Calculated properties

pyrite-type palladium diantimonide was studied in PBEsol with spin–orbit coupling, where its (1/ρ)(dρ/dT) at 300 K equals 0.35 % per K, its electrical resistivity at 77 K equals 7.1 μΩ·cm, its ρ_wire (8 nm, 300 K, best of three axes) equals 78 μΩ·cm, its current-weighted carrier mean free path ℓ (300 K) equals 11 nm, its Drude relaxation time at 300 K equals 17 fs and its κ_e (Wiedemann–Franz, 300 K) equals 20 W m⁻¹ K⁻¹.